Computed values

At the PW6B95-D3(BJ)//ωB97X-D3(BJ) level, gaseous Ru(C2H5)Cl3 (remark: a ground state's spin is unsure) shows an E(triplet) − E(singlet) of 2.0 kJ mol⁻¹.
At the ωB97M-V//ωB97X-D3(BJ) level, gaseous Ni(SiHCl2)(acac) (acac: acetylacetonate) (remark: a ground state's spin is unsure) shows an E(triplet) − E(singlet) of 2.6 kJ mol⁻¹.